crystal & space group & functional & remark & result & experiment \\
\hline
BaSi2O5(100) [Pnma]/Al2O3(01-12) [R-3c] stack & - & r2SCAN+rVV10 with HSE06 band edges & - & valence band discontinuity ΔEv (positive if higher in BaSi2O5) -1.17 eV; conduction band discontinuity ΔEc (positive if higher in BaSi2O5) -2.68 eV & - \\
NaCl(110) [Fm-3m] on a HfSiO4(101) [I4_1/amd] substrate & - & r2SCAN+rVV10 & - & ideal work of separation 0.997 J m-2; shortest nearest-neighbor distance across the interface 2.16 Å; interface dipole 0.469 eV & - \\
PbI2(0001) [P6_3mc] [4H polytype]/PbCl2(001) [Pnma] stack & - & r2SCAN+rVV10 with HSE06 band edges & - & valence band discontinuity ΔEv (positive if higher in PbI2) 0.640 eV; conduction band discontinuity ΔEc (positive if higher in PbI2) -1.42 eV & - \\
Au(111) [Fm-3m] on a Sr3GaN3(0001) [P6_3/m] substrate & - & r2SCAN+rVV10 & - & shortest nearest-neighbor distance across the interface 2.39 Å; interface dipole 2.63 eV & - \\
Ru4Si3(001) [Pnma] on a MgBr2(0001) [P-3m1] substrate & - & r2SCAN+rVV10 & - & shortest nearest-neighbor distance across the interface 3.21 Å; interface dipole 0.742 eV & - \\
rhombohedral trifluoride-type AlF3(01−12)/Al(001) interface & - & r2SCAN+rVV10 & this method failed a lab check: a work of adhesion's change between two substrates & ideal work of separation 0.380 J m-2; Wad (capped at 2γ_metal) 0.380 J m-2; wetting angle 133 ° & - \\
HfO2(110) [Fm-3m] on a BeSe(110) [F-43m] substrate & - & r2SCAN+rVV10 & - & ideal work of separation 1.82 J m-2; shortest nearest-neighbor distance across the interface 1.59 Å; interface dipole -2.21 eV & - \\
hexagonal Nd2PtSi3 & P6_222 & r²SCAN & - & exothermicity of the reaction with Mg(s) 0.05 eV per Mg atom; weight gain in the first step of magnesium uptake 23.5 % & - \\
monolayer WSSe stacked on monolayer antimonene & - & r2SCAN+rVV10 with HSE06 band edges & this method failed a lab check: barrier for holes & valence band discontinuity ΔEv (positive if higher in antimonene) 0.362 eV & - \\
Ca-terminated orthorhombic perovskite-type CaSnO3(010)/Ru(0001) interface & - & r2SCAN+rVV10 & this method failed a lab check: a work of adhesion's change between two substrates & ideal work of separation 1.21 J m-2; Wad (capped at 2γ_metal) 1.21 J m-2; wetting angle 129 ° & - \\
cubic ZnCr5Se8 & F-43m & r²SCAN & - & mean atomic volume 21.1 Å3/atom & - \\
interface of InGaAs (In content 93.75%) with AlAsSb (Sb content 25%) on AlAs0.375Sb0.625(001) & - & HSE06 + spin-orbit coupling & - & conduction band discontinuity ΔEc (positive if higher in AlAs0.75Sb0.25) 0.884 eV; valence band discontinuity ΔEv (positive if higher in In0.9375Ga0.0625As) 0.154 eV; theoretical bandgap of In0.9375Ga0.0625As 0.334 eV; theoretical bandgap of AlAs0.75Sb0.25 1.37 eV & - \\
cubic MgZr3N(111) surface & Pm-3m & r²SCAN & - & surface energy 1.90 J m-2 & - \\
orthorhombic Zn2SnGeN4 & Pmn2_1 & an estimate of the branch point (r2SCAN) & - & EBP − E_VBM 1.42 eV & - \\
NdScO3(100) [Pnma]/SrTiO3(110) [Pm-3m] stack & - & r2SCAN+rVV10 with HSE06 band edges & 4f levels left out & valence band discontinuity ΔEv (positive if higher in NdScO3) -0.240 eV; conduction band discontinuity ΔEc (positive if higher in NdScO3) 2.54 eV & - \\
SrTiO3(100) [Pm-3m] on a BaZrO3(100) [Pm-3m] substrate & - & r2SCAN+rVV10 & - & ideal work of separation 1.42 J m-2; shortest nearest-neighbor distance across the interface 2.00 Å; interface dipole 1.25 eV & - \\
Ir(001) on CaTiO3(100) (orthorhombic perovskite structure) & - & r2SCAN+rVV10 & this method failed a lab check: a work of adhesion's change between two substrates & ideal work of separation 1.35 J m-2; Wad (capped at 2γ_metal) 1.35 J m-2; wetting angle 128 ° & - \\
R-3c Ga2O3(0001) on Fm-3m Na2Te(111) & - & r2SCAN+rVV10 with HSE06 band edges & - & valence band discontinuity ΔEv (positive if higher in Ga2O3) -1.25 eV; conduction band discontinuity ΔEc (positive if higher in Ga2O3) 0.660 eV & - \\
interface of InGaAs (In content 50%) with In0.25Ga0.75As0.75Sb0.25 on InP(001) & - & HSE06 + spin-orbit coupling & - & conduction band discontinuity ΔEc (positive if higher in In0.25Ga0.75As0.75Sb0.25) 0.145 eV; valence band discontinuity ΔEv (positive if higher in In0.5Ga0.5As) -0.263 eV; theoretical bandgap of In0.5Ga0.5As 0.652 eV; theoretical bandgap of In0.25Ga0.75As0.75Sb0.25 0.534 eV & - \\
Ag2O(110) [Pn-3m]/CuInSe2(110) [I-42d] stack & - & r2SCAN+rVV10 with HSE06 band edges & - & valence band discontinuity ΔEv (positive if higher in Ag2O) -0.243 eV; conduction band discontinuity ΔEc (positive if higher in Ag2O) 0.0459 eV & - \\
PtCoO2(0001) [R-3m] on a TiSi2(010) [Fddd] substrate & - & r2SCAN+rVV10 & - & ideal work of separation 6.22 J m-2; shortest nearest-neighbor distance across the interface 2.26 Å; contact potential difference (CPD) 0.708 eV & - \\
ZnSiN2(010) [Pna2_1] on a TeO3(01-12) [R-3c] substrate & - & r2SCAN+rVV10 & - & ideal work of separation 3.16 J m-2; shortest nearest-neighbor distance across the interface 1.66 Å; interface dipole -2.94 eV & - \\
β-Al0.5In0.25Ga1.25O3/β-Al1.5Ga0.5O3 on β-Al0.75Ga1.25O3(010) & - & a dielectric-dependent hybrid + spin-orbit coupling & - & conduction band discontinuity ΔEc (positive if higher in β-Al1.5Ga0.5O3) 1.35 eV; theoretical bandgap of β-Al0.5In0.25Ga1.25O3 5.24 eV; theoretical bandgap of β-Al1.5Ga0.5O3 6.86 eV & - \\
low cristobalite (SiO2) & - & r²SCAN & - & enthalpy of formation -3.02 eV per atom & formation enthalpy -907.8 kJ/mol (alpha cristobalite, 298 K) \\